DFT results

[AM05] Pd2Si (space group P63/mmc): N(E) within ~0.2 eV of EF = 0.451 states/eV per atom